Calculated properties

At the r2SCAN+rVV10 level, the reaction SiH3* → SiH2* + H* (further dissociation; following SiH3(NiPr2) → SiH3* + NiPr2*; the grafted Si is bonded to one N of the surface) on bare β-Si3N4(0001) (cell area 1.50 nm²) (remark: not checked against measurements) shows an activation barrier of 0.54 eV and a reverse barrier of 0.15 eV.
At the HSE06-D3(BJ)//r2SCAN+rVV10 with a ωB97M-V cluster correction level, the reaction N-H* + SiCl4 → N-SiCl3* + HCl (first ligand exchange) on α-cristobalite SiO2(101) with 4.9 NH2 per nm² (1.63 nm² cell) (remark: r2SCAN+rVV10 missed its lab check on barriers; the surface is metastable, as it has a lower form) shows an activation barrier (largest rise from a minimum to a saddle) of 0.31 eV, a transition-state energy (relative to the separated reactants) of -0.17 eV and a reverse barrier (largest rise from a minimum to a saddle) of 0.24 eV.
At the r2SCAN+rVV10 level, the etch step F(g) → F (on its neighbour Ge), with none of the surface's bonds parted (the first reaction of F• near the Ge-Ge back bond of (*Ge)(*Si)GeF2; once the site has reacted with 1 F2) on Si<sub>0.5</sub>Ge<sub>0.5</sub>(100)-2×1 capped with one F per dimer atom (near the site: one Ge atom starts bonded to Si at 2.37, Ge at 2.43, Ge at 2.44, Ge at 2.45 Å, 1.22 nm² cell) (remark: this method missed its lab check on barriers; another bond may react more easily; no saddle was found; one random arrangement of the alloy; semilocal DFT tends to lower or remove radicals' barriers) shows an activation barrier (from the start of the path) of 0.00 eV.
According to RPBE//r2SCAN+rVV10, the etch step (*Ge)2(*GeH)Ge(SH) + HF(g) + H2O(g) → (*Ge)(*GeH)GeF(SH) + *GeH + H2O(g) (HF breaking the Ge-Ge back bond, with H2O as the proton's relay) on Ge(100) 2×1 with each dimer SH-capped on one atom and H-capped on the other, the SH-capped atoms all on the same side of the row (Ge site with initial Ge–S 2.26 Å and Ge–Ge 2.45/2.46/2.50 Å, 1.28 nm² cell) (remark: r2SCAN+rVV10 missed its lab check on barriers) has an activation barrier (from the adsorbed state) of 2.17 eV, a transition-state energy (relative to the separated reactants) of 1.75 eV and a reverse barrier (from the adsorbed products) of 0.91 eV.
According to RPBE//r2SCAN+rVV10, the reaction SiH2Br2(g) → SiH2Br* + Br* (dissociative adsorption) at two neighbouring rebonded atoms at a step's foot (bare Si and bare Si) on otherwise H-covered Si(001)-(2×1) with SB steps (rebonded) (4.73 nm² supercell) (remark: r2SCAN+rVV10 missed its lab check on barriers; a lower path may exist) has an activation barrier (from the adsorbed state) of 0.02 eV, a transition-state energy (relative to the separated reactants) of 0.10 eV, a reverse barrier of 2.10 eV and an overall barrier (largest rise from any state to a later one) of 0.10 eV.